Relaxed structures from a DFT study of these cases:
- interstitial C in LiAl (Fd-3m)
- interstitial C next to a vacancy of Li in LiAl (Fd-3m)
- the rearranged defect that replaces one Al with C in LiAl (Fd-3m)

They can include metastable forms and reference structures, such as a clean host or a free molecule. Learned potentials proposed many of the starting structures, and made any amorphous part.

A periodic cell (Al128CLi128), relaxed in r2SCAN:
257
Lattice="0 12.6885 12.6885 12.6885 0 12.6885 12.6885 12.6885 0" pbc="T T T"
Li 0.022 0.022 0.007
Li 6.322 6.322 0.007
Li 9.516 9.516 0.017
Li 1.7 1.7 1.484
Li 4.644 4.644 1.484
Li 7.912 7.912 1.602
Li 11.121 11.121 1.602
C 3.172 3.172 1.651
Li 3.188 0.059 3.225
Li 0.059 3.188 3.225
Li 6.285 3.157 3.225
Li 3.157 6.285 3.225
Al 6.301 6.301 3.16
Al 9.516 9.516 3.168
Al 12.732 12.732 3.16
Al 3.172 3.172 3.568
Al 7.914 7.914 4.735
Li 11.104 7.929 4.742
Li 7.929 11.104 4.742
Al 11.118 11.118 4.735
Li 7.913 4.767 4.765
Li 4.767 7.913 4.765
Li 14.266 11.119 4.765
Li 11.119 14.266 4.765
Al 4.784 4.784 4.88
Al 14.248 14.248 4.88
Li 4.814 1.53 4.956
Li 1.53 4.814 4.956
Li 9.499 3.176 6.338
Al 9.507 6.352 6.338
Li 12.679 6.354 6.341
Li 3.176 9.499 6.338
Al 6.352 9.507 6.338
Li 9.516 9.516 6.306
Al 12.681 9.525 6.338
Li 15.856 9.534 6.338
Li 6.354 12.679 6.341
Al 9.525 12.681 6.338
Li 9.534 15.856 6.338
Al 6.378 3.188 6.405
Al 3.188 6.378 6.405
Li 6.367 6.367 6.398
Li 12.665 12.665 6.398
Al 15.844 12.655 6.405
Al 12.655 15.844 6.405
Li 15.861 15.861 6.411
Li 11.082 4.766 7.92
Al 11.089 7.944 7.923
Li 7.95 7.95 7.944
Li 14.266 7.951 7.92
Li 4.766 11.082 7.92
Al 7.944 11.089 7.923
Li 11.083 11.083 7.944
Li 7.951 14.266 7.92
Li 7.955 1.582 7.953
Li 4.774 4.774 7.956
Al 7.95 4.761 7.956
Li 1.582 7.955 7.953
Al 4.761 7.95 7.956
Al 14.272 11.083 7.956
Li 17.45 11.078 7.953
Al 11.083 14.272 7.956
Li 14.258 14.258 7.956
Al 17.457 14.264 7.958
Li 11.078 17.45 7.953
Al 14.264 17.457 7.958
Li 6.36 3.174 9.524
Al 9.522 3.178 9.519
Li 12.655 3.17 9.485
Li 3.174 6.36 9.524
Al 6.358 6.358 9.533
Li 9.52 6.361 9.531
Al 12.672 6.36 9.491
Li 15.863 6.377 9.485
Al 3.178 9.522 9.519
Li 6.361 9.52 9.531
Al 9.516 9.516 9.548
Li 12.671 9.513 9.531
Al 15.855 9.511 9.519
Li 3.17 12.655 9.485
Al 6.36 12.672 9.491
Li 9.513 12.671 9.531
Al 12.675 12.675 9.533
Li 15.859 12.672 9.524
Al 19.046 12.676 9.523
Li 6.377 15.863 9.485
Al 9.511 15.855 9.519
Li 12.672 15.859 9.524
Al 15.861 15.861 9.525
Al 12.676 19.046 9.523
Li 14.249 4.783 11.016
Li 4.783 14.249 11.016
Li 11.094 1.561 11.075
Li 7.942 4.761 11.106
Al 11.096 4.767 11.087
Li 4.761 7.942 11.106
Al 7.934 7.934 11.133
Li 11.126 7.906 11.145
Al 14.265 7.937 11.087
Li 17.472 7.939 11.075
Li 1.561 11.094 11.075
Al 4.767 11.096 11.087
Li 7.906 11.126 11.145
Al 11.099 11.099 11.133
Li 14.271 11.091 11.106
Al 17.452 11.092 11.106
Li 20.622 11.099 11.127
Al 7.937 14.265 11.087
Li 11.091 14.271 11.106
Al 14.271 14.271 11.103
Li 17.452 14.269 11.098
Al 20.629 14.269 11.106
Al 17.45 17.45 11.103
Li 7.939 17.472 11.075
Al 11.092 17.452 11.106
Li 14.269 17.452 11.098
Li 11.099 20.622 11.127
Al 14.269 20.629 11.106
Al 12.657 3.176 12.612
Al 15.857 6.376 12.612
Al 3.176 12.657 12.612
Al 6.376 15.857 12.612
Li 9.537 3.167 12.67
Li 12.79 6.243 12.726
Al 9.525 6.335 12.701
Li 3.167 9.537 12.67
Al 6.335 9.525 12.701
Li 9.516 9.516 12.72
Al 12.698 9.508 12.701
Li 15.865 9.496 12.67
Al 19.028 9.506 12.703
Al 9.508 12.698 12.701
Li 12.692 12.692 12.696
Al 15.863 12.687 12.686
Li 19.032 12.689 12.695
Al 22.216 12.693 12.703
Li 6.243 12.79 12.726
Li 9.496 15.865 12.67
Al 12.687 15.863 12.686
Li 15.861 15.861 12.68
Al 19.034 15.858 12.686
Al 9.506 19.028 12.703
Li 12.689 19.032 12.695
Al 15.858 19.034 12.686
Li 19.029 19.029 12.696
Al 12.693 22.216 12.703
Al 14.476 4.557 14.119
Al 4.557 14.476 14.119
Li 11.119 4.719 14.269
Li 7.922 7.922 14.272
Al 11.153 7.88 14.273
Li 14.314 7.914 14.269
Al 17.42 7.905 14.271
Li 4.719 11.119 14.269
Li 11.11 11.11 14.272
Al 14.286 11.098 14.273
Li 17.437 11.095 14.274
Al 20.619 11.102 14.276
Al 7.88 11.153 14.273
Li 7.914 14.314 14.269
Al 11.098 14.286 14.273
Li 14.279 14.279 14.272
Al 17.445 14.276 14.274
Li 20.626 14.284 14.274
Al 23.816 14.301 14.271
Al 7.905 17.42 14.271
Li 11.095 17.437 14.274
Al 14.276 17.445 14.274
Li 17.442 17.442 14.272
Al 20.623 17.435 14.273
Al 11.102 20.619 14.276
Li 14.284 20.626 14.274
Al 17.435 20.623 14.273
Al 14.301 23.816 14.271
Al 12.811 6.221 15.817
Al 9.516 9.516 15.847
Li 19.017 9.506 15.846
Li 22.215 12.704 15.846
Al 6.221 12.811 15.817
Li 9.506 19.017 15.846
Li 12.704 22.215 15.846
Li 12.708 9.516 15.851
Al 15.862 9.504 15.867
Li 9.516 12.708 15.851
Al 12.692 12.692 15.854
Li 15.863 12.689 15.862
Al 19.032 12.689 15.854
Al 9.504 15.862 15.867
Li 12.689 15.863 15.862
Al 15.861 15.861 15.863
Li 19.032 15.858 15.862
Al 22.217 15.859 15.867
Al 12.689 19.032 15.854
Li 15.858 19.032 15.862
Al 19.029 19.029 15.854
Li 22.206 19.013 15.851
Al 15.859 22.217 15.867
Li 19.013 22.206 15.851
Li 11.149 7.883 17.385
Al 14.276 7.899 17.45
Li 7.883 11.149 17.385
Al 11.102 11.102 17.426
Li 14.277 11.097 17.443
Al 17.45 11.095 17.444
Al 7.899 14.276 17.45
Li 11.097 14.277 17.443
Al 14.274 14.274 17.447
Li 17.449 14.272 17.449
Al 20.626 14.271 17.444
Li 14.272 17.449 17.449
Al 17.448 17.448 17.447
Li 20.624 17.445 17.443
Al 23.823 17.445 17.45
Al 11.095 17.45 17.444
Al 14.271 20.626 17.444
Li 17.445 20.624 17.443
Al 20.619 20.619 17.426
Al 17.445 23.823 17.45
Li 9.516 9.516 18.972
Al 12.682 9.499 19.012
Al 9.499 12.682 19.012
Li 12.68 12.68 19.024
Al 15.862 12.679 19.027
Al 12.679 15.862 19.027
Li 15.861 15.861 19.036
Al 19.042 15.859 19.027
Al 15.859 19.042 19.027
Li 19.041 19.041 19.024
Al 22.222 19.039 19.012
Al 19.039 22.222 19.012
Li 25.345 19.065 19.086
Li 19.065 25.345 19.086
Li 11.084 11.084 20.59
Al 14.268 11.081 20.598
Al 11.081 14.268 20.598
Li 14.264 14.264 20.605
Al 17.454 14.267 20.605
Al 14.267 17.454 20.605
Li 17.457 17.457 20.605
Al 20.64 17.453 20.598
Al 17.453 20.64 20.598
Li 20.637 20.637 20.59
Al 23.775 20.635 20.619
Al 20.635 23.775 20.619
Al 12.669 12.669 22.161
Al 15.861 15.861 22.159
Al 19.052 19.052 22.161
Li 22.202 19.052 22.204
Li 19.052 22.202 22.204
Al 22.205 22.205 22.219
Li 25.358 22.208 22.204
Li 22.208 25.358 22.204
Al 14.239 14.239 23.716
Al 17.482 17.482 23.716
Al 20.614 20.614 23.802
Al 23.795 23.795 23.802
Li 15.861 15.861 25.047

A periodic cell (Al128CLi127), relaxed in r2SCAN:
256
Lattice="0 12.6885 12.6885 12.6885 0 12.6885 12.6885 12.6885 0" pbc="T T T"
Li 0.143 0.228 0.143
Li 3.052 3.15 0.12
Li 4.762 4.759 1.59
Li 7.945 7.934 1.584
Li 11.206 11.102 1.61
Al 12.933 12.985 2.928
Li 3.029 0.228 3.029
Li 0.12 3.15 3.052
Al 3.144 3.188 3.144
Li 6.368 3.214 3.201
Li 9.496 6.326 3.176
Li 3.185 6.361 3.185
Al 6.356 6.356 3.178
Al 9.555 9.523 3.164
Al 11.236 11.156 4.625
Li 11.224 14.265 4.637
Li 4.725 1.608 4.725
Li 7.932 11.108 4.741
Li 14.25 11.102 4.655
Li 1.59 4.759 4.762
Al 4.753 4.775 4.753
Li 7.931 4.766 4.779
Li 4.766 7.941 4.766
Li 11.071 7.886 4.79
Al 7.946 7.952 4.759
Al 14.276 14.357 4.836
Al 6.338 3.169 6.338
Li 6.347 6.362 6.347
Al 6.345 9.535 6.345
Al 12.697 9.523 6.305
Li 9.566 9.578 6.294
Al 9.575 12.697 6.285
Li 12.716 12.695 6.342
Al 15.84 12.691 6.326
Li 9.546 15.827 6.315
Li 3.201 3.214 6.368
Al 9.503 6.35 6.358
Li 12.685 6.326 6.364
Al 3.178 6.356 6.356
Al 12.681 15.881 6.369
Li 12.68 19.03 6.351
Li 7.93 1.572 7.93
Li 4.779 4.766 7.931
Al 7.93 4.753 7.93
Li 11.082 4.766 7.93
Li 1.584 7.934 7.945
Li 14.277 7.934 7.915
Al 4.759 7.952 7.946
Li 7.93 7.982 7.93
Al 11.102 7.952 7.915
Li 4.741 11.108 7.932
Al 7.93 11.118 7.93
Li 11.119 11.108 7.929
Al 14.277 11.098 7.922
Li 17.432 11.115 7.921
Li 7.93 14.245 7.93
Al 11.108 14.268 7.927
Li 14.282 14.292 7.91
Al 17.445 14.264 7.921
Li 11.087 17.436 7.933
Al 14.269 17.452 7.932
Al 9.523 3.169 9.523
Li 12.659 3.214 9.492
Li 3.176 6.326 9.496
Al 6.358 6.35 9.503
Li 9.514 6.362 9.514
Al 12.683 6.356 9.505
Al 9.515 9.535 9.515
Li 12.693 9.521 9.512
Al 15.862 9.52 9.51
Li 19.033 9.529 9.516
Li 9.526 12.691 9.526
Al 12.698 12.691 9.513
Li 15.854 12.69 9.508
Al 19.033 12.689 9.516
Li 6.315 15.827 9.546
Al 9.512 15.833 9.512
Li 19.038 15.841 9.511
Li 12.687 15.859 9.504
Al 15.866 15.86 9.506
Al 12.687 19.011 9.501
Li 12.689 22.211 9.543
Al 3.164 9.523 9.555
Li 6.294 9.578 9.566
Al 6.285 12.697 9.575
Li 11.136 1.608 11.136
Li 7.93 4.766 11.082
Al 11.108 4.775 11.108
Li 14.271 4.759 11.098
Li 4.79 7.886 11.071
Li 11.095 7.941 11.095
Al 14.276 7.938 11.093
Li 17.453 7.936 11.096
Al 7.915 7.952 11.102
Li 7.929 11.108 11.119
Al 11.106 11.108 11.106
Li 14.277 11.102 11.102
Al 17.446 11.108 11.103
Li 20.628 11.115 11.117
Al 7.927 14.268 11.108
Li 11.104 14.27 11.104
Al 14.277 14.278 11.101
Li 17.447 14.271 11.102
Al 20.628 14.264 11.104
Li 7.933 17.436 11.087
Al 11.09 17.432 11.09
Li 14.273 17.441 11.086
Al 17.459 17.441 11.09
Li 11.082 20.571 11.082
Al 14.259 20.559 11.072
Li 1.61 11.102 11.206
Al 4.625 11.156 11.236
Li 4.637 14.265 11.224
Li 15.916 22.004 12.634
Li 9.492 3.214 12.659
Al 12.717 3.188 12.717
Li 6.364 6.326 12.685
Al 9.505 6.356 12.683
Li 12.675 6.361 12.675
Al 15.867 6.364 12.682
Al 6.305 9.523 12.697
Li 9.512 9.521 12.693
Al 12.688 9.518 12.688
Li 15.862 9.514 12.687
Al 19.039 9.52 12.687
Li 6.342 12.695 12.716
Al 9.513 12.691 12.698
Li 12.692 12.693 12.692
Al 15.86 12.691 12.689
Li 19.041 12.69 12.695
Al 22.223 12.691 12.709
Al 6.369 15.881 12.681
Li 9.504 15.859 12.687
Al 12.685 15.86 12.685
Li 15.866 15.866 12.683
Al 19.043 15.86 12.683
Li 6.351 19.03 12.68
Al 9.501 19.011 12.687
Li 12.672 19.01 12.672
Al 15.871 19.006 12.678
Al 12.667 22.085 12.667
Li 9.543 22.211 12.689
Al 2.928 12.985 12.933
Li 11.098 4.759 14.271
Al 14.275 4.837 14.275
Li 7.915 7.934 14.277
Al 11.093 7.938 14.276
Li 14.275 7.925 14.275
Al 17.456 7.938 14.273
Li 4.655 11.102 14.25
Al 7.922 11.098 14.277
Li 11.102 11.102 14.277
Al 14.275 11.103 14.275
Li 17.447 11.102 14.272
Al 20.627 11.098 14.272
Li 7.91 14.292 14.282
Al 11.101 14.278 14.277
Li 14.275 14.283 14.275
Al 17.448 14.278 14.272
Li 20.64 14.292 14.268
Al 4.836 14.357 14.276
Al 23.713 14.357 14.273
Li 11.086 17.441 14.273
Al 14.275 17.44 14.275
Li 17.463 17.441 14.277
Al 7.932 17.452 14.269
Al 20.618 17.452 14.28
Al 11.072 20.559 14.259
Li 14.275 20.555 14.275
Al 17.477 20.559 14.291
Al 14.275 23.41 14.275
C 14.275 25.327 14.275
Al 6.326 12.691 15.84
Li 22.207 12.695 15.833
Al 12.682 6.364 15.867
Al 9.51 9.52 15.862
Li 12.687 9.514 15.862
Al 15.861 9.518 15.861
Li 19.037 9.521 15.856
Li 9.508 12.69 15.854
Al 12.689 12.691 15.86
Li 15.857 12.693 15.857
Al 19.036 12.691 15.851
Al 9.506 15.86 15.866
Li 12.683 15.866 15.866
Al 15.864 15.86 15.864
Li 19.045 15.859 15.862
Al 22.18 15.881 15.868
Al 12.678 19.006 15.871
Li 15.877 19.01 15.877
Al 19.048 19.011 15.862
Li 22.198 19.03 15.869
Li 12.634 22.004 15.916
Al 15.882 22.085 15.882
Li 19.006 22.211 15.86
Li 7.921 11.115 17.432
Al 11.103 11.108 17.446
Li 14.272 11.102 17.447
Al 17.443 11.108 17.443
Al 7.921 14.264 17.445
Li 11.102 14.271 17.447
Al 14.272 14.278 17.448
Li 17.445 14.27 17.445
Al 20.622 14.268 17.441
Al 23.805 17.439 17.432
Al 20.611 20.625 17.45
Al 17.393 23.813 17.393
Li 11.096 7.936 17.453
Al 14.273 7.938 17.456
Al 11.09 17.441 17.459
Li 14.277 17.441 17.463
Al 17.459 17.432 17.459
Li 20.616 17.436 17.462
Al 14.291 20.559 17.477
Li 17.467 20.571 17.467
Li 9.516 9.529 19.033
Al 12.687 9.52 19.039
Li 15.856 9.521 19.037
Al 9.516 12.689 19.033
Li 12.695 12.69 19.041
Al 15.851 12.691 19.036
Li 19.023 12.691 19.023
Li 9.511 15.841 19.038
Al 19.037 15.833 19.037
Al 12.683 15.86 19.043
Li 15.862 15.859 19.045
Al 15.862 19.011 19.048
Al 22.203 19.031 19.035
Li 15.86 22.211 19.006
Al 19.015 22.229 19.015
Li 19.007 25.364 19.007
Li 19.05 19.025 19.05
Li 11.117 11.115 20.628
Al 14.272 11.098 20.627
Al 11.104 14.264 20.628
Li 14.268 14.292 20.64
Al 17.441 14.268 20.622
Li 17.462 17.436 20.616
Al 20.619 17.421 20.619
Al 14.28 17.452 20.618
Al 17.45 20.625 20.611
Li 20.619 20.647 20.619
Al 23.788 20.625 20.626
Al 20.619 23.797 20.619
Al 12.709 12.691 22.223
Li 15.833 12.695 22.207
Al 15.868 15.881 22.18
Li 15.869 19.03 22.198
Al 19.035 19.031 22.203
Li 22.187 19.025 22.187
Al 22.222 22.229 22.222
Li 22.231 25.364 22.231
Al 14.273 14.357 23.713
Al 17.432 17.439 23.805
Al 20.626 20.625 23.788
Al 23.844 23.813 23.844

A periodic cell (Al128CLi127), relaxed in r2SCAN:
256
Lattice="0 12.6885 12.6885 12.6885 0 12.6885 12.6885 12.6885 0" pbc="T T T"
Li 9.601 9.61 0.094
Li 2.95 2.93 0.222
Li 4.73 4.718 1.619
Li 7.942 7.945 1.587
C 1.425 2.908 1.747
Li 11.476 11.503 1.957
Al 13.516 13.755 2.344
Al 3.002 2.958 3.005
Al 6.329 6.336 3.169
Li 9.525 6.352 3.171
Li 6.338 9.499 3.176
Al 9.54 9.542 3.151
Li 13.904 11.503 4.385
Li 11.437 13.914 4.424
Li 4.69 1.622 4.729
Al 4.686 4.719 4.668
Al 7.929 7.921 4.744
Li 1.654 4.774 4.765
Li 7.939 4.761 4.753
Li 4.766 7.934 4.765
Li 11.084 7.95 4.777
Li 7.938 11.062 4.788
Al 11.09 11.073 4.771
Al 14.304 14.255 4.869
Li 6.331 0.018 6.338
Al 6.31 3.171 6.316
Al 3.184 6.34 6.335
Li 6.319 6.315 6.308
Al 9.515 6.338 6.345
Li 12.69 6.352 6.335
Al 6.353 9.504 6.349
Al 12.71 9.542 6.32
Li 15.767 9.61 6.26
Al 9.555 12.702 6.306
Li 9.61 15.781 6.25
Al 12.668 15.86 6.316
Li 3.182 3.199 6.364
Li 0.009 6.357 6.35
Li 3.178 9.523 6.352
Li 9.505 9.493 6.356
Al 15.831 12.631 6.355
Li 12.672 12.635 6.468
Li 7.928 1.598 7.933
Li 4.761 4.764 7.949
Al 7.925 4.752 7.935
Li 11.108 4.761 7.922
Li 1.594 7.934 7.925
Al 4.763 7.919 7.925
Li 7.929 7.896 7.932
Al 11.116 7.921 7.931
Li 14.274 7.945 7.918
Li 4.784 11.1 7.925
Al 7.941 11.118 7.919
Li 11.072 11.062 7.922
Li 17.434 11.09 7.93
Li 7.963 14.279 7.898
Al 11.107 14.283 7.935
Li 14.281 14.281 7.919
Al 17.432 14.266 7.925
Li 11.102 17.445 7.916
Al 14.266 17.453 7.934
Al 14.279 11.073 7.976
Li 9.522 0.018 9.53
Al 6.342 6.342 9.519
Li 9.552 6.315 9.542
Al 12.692 6.336 9.532
Al 3.184 9.518 9.507
Li 6.355 9.517 9.506
Al 9.512 9.504 9.507
Li 12.685 9.499 9.523
Al 15.862 9.504 9.536
Li 19.024 9.505 9.525
Li 3.212 12.672 9.483
Al 6.354 12.701 9.506
Li 9.524 12.696 9.506
Al 12.685 12.685 9.513
Li 15.861 12.687 9.513
Al 19.031 12.7 9.518
Li 19.024 15.842 9.525
Al 9.529 15.86 9.512
Li 12.69 15.864 9.513
Al 15.857 15.863 9.516
Li 9.519 19.041 9.519
Li 15.849 19.047 9.528
Al 12.688 19.053 9.526
Al 9.545 3.171 9.551
Li 14.241 4.718 11.131
Li 7.912 4.764 11.1
Li 4.758 7.943 11.103
Al 7.935 7.919 11.098
Li 11.096 7.934 11.095
Al 14.286 7.927 11.106
Li 17.429 7.902 11.12
Li 1.618 11.105 11.087
Al 4.777 11.113 11.084
Li 7.935 11.1 11.077
Al 11.099 11.098 11.097
Li 14.274 11.1 11.093
Al 17.447 11.105 11.102
Li 20.619 11.09 11.115
Li 4.737 14.3 11.123
Al 7.946 14.284 11.091
Li 11.105 14.276 11.1
Al 14.273 14.273 11.104
Li 17.441 14.274 11.108
Al 20.624 14.266 11.118
Li 7.945 17.446 11.099
Al 11.106 17.449 11.101
Al 17.443 17.447 11.106
Li 14.274 17.451 11.102
Li 11.105 20.662 11.131
Al 14.27 20.652 11.125
Li 11.131 1.622 11.171
Al 11.192 4.719 11.175
Li 6.377 12.672 12.648
Li 9.497 3.199 12.679
Al 9.526 6.34 12.676
Al 15.839 6.315 12.71
Li 12.684 6.401 12.674
Al 6.353 9.518 12.677
Li 9.508 9.523 12.682
Al 12.686 9.517 12.682
Li 15.866 9.522 12.683
Al 19.013 9.504 12.687
Li 3.182 9.569 12.679
Al 22.194 12.631 12.718
Al 3.186 12.716 12.674
Al 9.517 12.684 12.682
Li 12.688 12.682 12.685
Al 15.858 12.685 12.691
Li 19.036 12.687 12.688
Al 6.374 15.862 12.689
Li 9.517 15.864 12.689
Al 12.691 15.862 12.689
Li 15.857 15.861 12.692
Al 19.033 15.863 12.692
Li 6.339 19.013 12.688
Al 9.527 19.035 12.689
Li 12.691 19.035 12.685
Al 15.862 19.043 12.687
Li 19.021 19.047 12.701
Al 12.666 22.279 12.731
Al 12.856 2.958 12.859
Li 11.096 4.774 14.207
Li 4.774 11.105 14.243
Al 23.68 14.255 14.245
Al 14.303 23.88 14.246
Al 14.236 4.888 14.313
Li 7.935 7.934 14.267
Al 11.09 7.947 14.273
Al 17.443 7.927 14.263
Li 14.272 7.962 14.277
Al 7.937 11.099 14.276
Li 11.099 11.099 14.273
Al 14.272 11.098 14.277
Li 17.457 11.1 14.275
Al 20.573 11.073 14.27
Al 4.861 14.246 14.258
Li 7.926 14.26 14.266
Al 11.105 14.271 14.272
Li 14.274 14.27 14.275
Al 17.445 14.273 14.276
Li 20.63 14.281 14.268
Al 7.944 17.454 14.274
Li 11.106 17.452 14.275
Al 14.276 17.45 14.273
Li 17.447 17.451 14.275
Al 20.615 17.453 14.283
Al 11.108 20.613 14.272
Li 14.293 20.63 14.256
Al 17.424 20.652 14.279
Li 3.283 12.694 15.846
Li 12.636 3.344 15.913
Li 9.51 6.357 15.851
Al 12.674 6.378 15.875
Li 15.876 6.401 15.865
Li 6.351 9.524 15.858
Al 9.514 9.521 15.857
Li 12.678 9.516 15.871
Al 15.867 9.517 15.863
Li 22.081 12.635 15.877
Al 6.366 12.682 15.869
Li 9.512 12.687 15.862
Al 12.687 12.685 15.862
Li 15.864 12.682 15.861
Al 19.036 12.685 15.864
Li 6.374 15.855 15.857
Al 9.519 15.858 15.857
Li 12.691 15.86 15.858
Al 15.86 15.862 15.858
Li 19.036 15.864 15.859
Al 22.233 15.86 15.881
Al 12.69 19.039 15.86
Li 15.864 19.035 15.858
Al 19.023 19.053 15.862
Li 12.694 22.138 15.855
Al 15.818 22.279 15.883
Al 17.452 11.098 17.45
Li 11.104 14.274 17.446
Al 14.277 14.271 17.444
Li 17.449 14.276 17.444
Al 20.614 14.283 17.442
Al 11.106 17.443 17.443
Al 17.448 17.449 17.443
Li 20.633 17.445 17.447
Li 14.274 17.452 17.443
Al 14.277 20.613 17.441
Al 20.617 20.628 17.448
Li 17.418 20.662 17.444
Li 11.09 7.939 17.46
Al 14.276 7.947 17.459
Li 7.933 11.105 17.453
Al 11.097 11.106 17.452
Li 14.277 11.099 17.45
Al 7.935 14.276 17.451
Al 23.772 17.506 17.466
Al 17.47 23.793 17.454
Al 12.692 9.521 19.035
Al 9.513 12.7 19.036
Li 12.687 12.687 19.037
Al 15.867 12.684 19.032
Li 19.043 12.696 19.025
Li 9.521 15.86 19.028
Al 12.692 15.858 19.03
Li 15.86 15.864 19.032
Al 19.037 15.86 19.021
Al 15.86 19.035 19.022
Li 19.03 19.041 19.03
Al 22.194 19.049 19.043
Al 19.038 22.21 19.037
Li 22.192 22.208 19.045
Li 11.096 11.105 20.616
Al 14.273 11.099 20.612
Al 11.098 14.276 20.614
Li 14.283 14.26 20.623
Al 17.458 14.284 20.603
Li 17.45 17.446 20.604
Al 20.632 17.433 20.605
Al 14.275 17.454 20.605
Al 17.429 20.63 20.607
Li 20.604 20.614 20.633
Al 23.789 20.628 20.62
Al 20.613 23.801 20.624
Li 12.691 9.524 22.198
Al 12.68 12.682 22.183
Li 12.692 15.855 22.175
Al 15.86 15.862 22.175
Li 19.034 15.868 22.204
Li 15.862 19.013 22.21
Al 19.021 19.017 22.217
Al 22.201 22.21 22.2
Al 14.291 14.246 23.688
Al 17.409 17.401 23.828
Al 20.63 20.63 23.808
Al 23.783 23.793 23.768
Li 12.703 12.694 25.266
